We ran r2SCAN meta-GGA on Ta6C5 in P3112 and found that its strain at the best match to AlN(0001) that keeps its symmetry is 1.3 %, its smallest cell that fits AlN(0001) within 2% is 25 Å², its strain at the best simple match to AlN(0001) that keeps its symmetry is 1.3 % and its strain at the best simple match to AlN(0001) is 1.3 %. When rhombohedral C3 Hf2 V2 in R-3m is calculated with r2SCAN meta-GGA, the strain at the best match to AlN(0001) that keeps its symmetry is 0.8 %, the smallest cell that fits AlN(0001) within 2% is 8 Å², the strain at the best simple match to AlN(0001) that keeps its symmetry is 0.8 % and the strain at the best simple match to AlN(0001) is 0.8 %.